- MnTiO3-I: r2SCAN, quasi-harmonic to first order direction-averaged linear expansion coefficient αL(300 K) computed with the r2SCAN functional 8.6 10⁻⁶/K, average linear thermal expansion coefficient from 300 to 1000 K calculated with r2SCAN 9.9 10⁻⁶/K, r2SCAN Grüneisen parameter γ at 300 K 1.47, constant-volume thermal pressure coefficient at 300 K from the r2SCAN functional 4.38 MPa/K